{"compound": "InScCdO4", "space_group": "Imma", "method": "WC", "remark": "doubtful: it includes the strain energy of another functional's geometry", "mixing enthalpy with respect to Fd-3m CdIn2O4 and Fd-3m CdSc2O4 [meV per atom]": 26.43}